Within r2SCAN+U+rVV10 and HSE06, NH4V(NH3)O(PO4) (space group P21) (remark: signs depend on the cell's orientation) is found to have a piezoelectric modulus d34 of -6.4 pC/N and a piezoelectric modulus d36 of 2.8 pC/N.

Ag2GeHgS3Se (space group Cm) was studied in r²SCAN (remark: signs depend on the cell's orientation), where its piezoelectric modulus d11 equals -4.7 pC/N, its piezoelectric modulus d12 equals 6.4 pC/N, its piezoelectric modulus d13 equals 2.5 pC/N, its piezoelectric modulus d15 equals 18.8 pC/N, its piezoelectric modulus d24 equals -19.3 pC/N and its piezoelectric modulus d26 equals 6.8 pC/N.

Within PBEsol+U, CrMnO12V4 (space group P1) (remark: signs depend on the cell's orientation) is found to have a piezoelectric modulus d31 of 1.5 pC/N, a piezoelectric modulus d32 of 0.1 pC/N, a piezoelectric modulus d33 of -4.5 pC/N, a piezoelectric modulus d34 of -9.8 pC/N, a piezoelectric modulus d35 of 3.7 pC/N and a piezoelectric modulus d36 of -2.3 pC/N.

keutschite (AgAsCu2S4) was studied in r²SCAN (remark: signs depend on the cell's orientation), where its piezoelectric modulus d14 equals -7.2 pC/N and its piezoelectric modulus d36 equals -2.2 pC/N.

α-CdSO4 (space group Pmn21) was studied in r²SCAN (remark: signs depend on the cell's orientation), where its piezoelectric modulus d15 equals -12.0 pC/N, its piezoelectric modulus d24 equals -1.2 pC/N, its piezoelectric modulus d31 equals -20.9 pC/N, its piezoelectric modulus d32 equals 16.7 pC/N and its piezoelectric modulus d33 equals 21.6 pC/N.

Within r2SCAN+rVV10 and r2SCAN, AsIn3Te4Zn (space group P1) (remark: signs depend on the cell's orientation) is found to have a piezoelectric modulus d21 of -0.2 pC/N, a piezoelectric modulus d22 of -0.2 pC/N, a piezoelectric modulus d23 of -0.5 pC/N, a piezoelectric modulus d24 of 0.5 pC/N, a piezoelectric modulus d25 of 2.8 pC/N and a piezoelectric modulus d26 of -2.9 pC/N.

CuFeO12V4 (space group C2) was studied in r2SCAN+U and HSE06 (remark: signs depend on the cell's orientation), where its piezoelectric modulus d14 equals 3.0 pC/N, its piezoelectric modulus d16 equals -2.5 pC/N, its piezoelectric modulus d21 equals 3.3 pC/N, its piezoelectric modulus d22 equals -4.4 pC/N, its piezoelectric modulus d23 equals 0.3 pC/N and its piezoelectric modulus d25 equals -0.1 pC/N.

Ba3Mo4O16Sr (space group P1) was studied in r²SCAN (remark: signs depend on the cell's orientation), where its piezoelectric modulus d11 equals 0.1 pC/N, its piezoelectric modulus d12 equals 0.6 pC/N, its piezoelectric modulus d13 equals -0.8 pC/N, its piezoelectric modulus d14 equals -1.3 pC/N, its piezoelectric modulus d15 equals 0.5 pC/N and its piezoelectric modulus d16 equals 1.6 pC/N.

AsGa3SeTe2 (space group Cm) was studied in r2SCAN+rVV10 and r2SCAN (remark: signs depend on the cell's orientation), where its piezoelectric modulus d31 equals 0.1 pC/N, its piezoelectric modulus d32 equals 1.3 pC/N, its piezoelectric modulus d33 equals 0.9 pC/N and its piezoelectric modulus d35 equals 0.4 pC/N.

Within r2SCAN+U and HSE06, CaCrLaMoO6 (space group Pc) (remark: signs depend on the cell's orientation) is found to have a piezoelectric modulus d31 of -0.3 pC/N, a piezoelectric modulus d32 of -0.1 pC/N, a piezoelectric modulus d33 of 0.2 pC/N and a piezoelectric modulus d35 of 0.5 pC/N.

B4CeClH2O8 (space group Cc) was studied in r2SCAN+U and HSE06 (remark: signs depend on the cell's orientation), where its piezoelectric modulus d31 equals -0.2 pC/N, its piezoelectric modulus d32 equals -0.8 pC/N, its piezoelectric modulus d33 equals 1.5 pC/N and its piezoelectric modulus d35 equals -1.0 pC/N.

Within r²SCAN, ZnGa2TeS3 (space group P1) (remark: signs depend on the cell's orientation) is found to have a piezoelectric modulus d21 of 0.4 pC/N, a piezoelectric modulus d22 of 0.7 pC/N, a piezoelectric modulus d23 of -0.5 pC/N, a piezoelectric modulus d24 of -0.5 pC/N, a piezoelectric modulus d25 of -1.4 pC/N and a piezoelectric modulus d26 of 0.7 pC/N.

Within r²SCAN, OSeZn2 (space group I-42d) (remark: signs depend on the cell's orientation) is found to have a piezoelectric modulus d14 of -6.0 pC/N and a piezoelectric modulus d36 of -6.3 pC/N.

Within r²SCAN, GaNaO4Si (space group P6_3) (remark: signs depend on the cell's orientation) is found to have a piezoelectric modulus d14 of -1.7 pC/N, a piezoelectric modulus d15 of -6.3 pC/N, a piezoelectric modulus d31 of -1.1 pC/N and a piezoelectric modulus d33 of 0.6 pC/N.

As2IrSi3 (space group P1) was studied in r²SCAN (remark: signs depend on the cell's orientation), where its piezoelectric modulus d31 equals -0.6 pC/N, its piezoelectric modulus d32 equals 0.2 pC/N, its piezoelectric modulus d33 equals 0.3 pC/N, its piezoelectric modulus d34 equals -0.3 pC/N, its piezoelectric modulus d35 equals 0.1 pC/N and its piezoelectric modulus d36 equals 0.2 pC/N.

Within PBEsol+U, CrS4Se2W2 (space group R3m) (remark: signs depend on the cell's orientation) is found to have a piezoelectric modulus d31 of 0.0 pC/N, a piezoelectric modulus d32 of 0.0 pC/N, a piezoelectric modulus d33 of 0.7 pC/N and a piezoelectric modulus d35 of -0.3 pC/N.